crystal, symmetry, theory, B0 [GPa], experimental value
InSiSe₃, "C2/m, No. 12", r²SCAN+rVV10, 33, -
Si5As2, C2/m, r2SCAN, 61, -
Fe₅O₆, "Cmc2₁, No. 36", r²SCAN+U, 179, -
Pt₃Ge₂, "C2/m, No. 12", PBEsol, 177, -
ZnInON, Pca21, r²SCAN+rVV10, 141, -
Mg₂GaSbTe₂, "P3m1, No. 156", r²SCAN+rVV10, 43, -
ZnIn₂As₂I₂, "Pmn2₁, No. 31", r²SCAN+rVV10, 25, -
LiAgIn₂Te₄, "P222₁, No. 17", r2SCAN, 33, -
Al₇Sn₂GeSiSb₇, "P3m1, No. 156", r²SCAN+rVV10, 58, -
ScAlCO, "P3̄m1, No. 164", r²SCAN+rVV10, 186, -
CdPo (cadmium polonide), "F4̄3m, No. 216", r2SCAN, 35, -
InTe, Fm-3m, r²SCAN+rVV10, 49, bulk modulus = 69.7 GPa (6-coordinate)